SiSn (Pmma), +2.4% biaxial strain in the (001) plane by OFR2 -> energy difference ΔE with respect to the unstrained lattice 10.30 meV per atom, avg. in-plane stress (+ = tension) 2.328 GPa
antiferroelectric KCN, +6.75% shear strain between [001] and [100] by PET-OMat-S+D3(BJ) (machine-learned potential) -> energy difference ΔE with respect to the unstrained lattice 2.214 meV per atom, shearing stress 0.581 GPa
GeSi5C5Sn (P3m1), +1.6% biaxial strain in the (0001) plane, other dimensions held by PET-MAD-S 1.6 (machine-learned potential) -> energy difference ΔE with respect to the unstrained lattice 7.726 meV per atom, avg. in-plane stress (+ = tension) 5.948 GPa
tetragonal scheelite VBiO4, +1% biaxial strain in the (001) plane by DFT-PBEsol -> energy difference ΔE with respect to the unstrained lattice 1.695 meV per atom, avg. in-plane stress (+ = tension) 2.130 GPa
Ti2HgZnO6 (R3), +2.4% uniaxial strain along [0001], other dimensions held by SCAN+rVV10 -> energy difference ΔE with respect to the unstrained lattice 3.813 meV per atom, longitudinal stress in uniaxial tension (+) or compression (−) 4.885 GPa
rock-salt TaC, +3% uniaxial strain along [111] by N12 (remark: doubtful) -> energy difference ΔE with respect to the unstrained lattice 13.11 meV per atom
ZnCuPdLa (R3m), -2.4% biaxial strain in the (11-20) plane by DFT-r2SCAN (remark: doubtful) -> energy difference ΔE with respect to the unstrained lattice 8.836 meV per atom
hexagonal WSi2 (P6222), +1% uniaxial strain along [1-100], other dimensions held by DFT-PBEsol -> energy difference ΔE with respect to the unstrained lattice 1.822 meV per atom, longitudinal stress in uniaxial tension (+) or compression (−) 4.312 GPa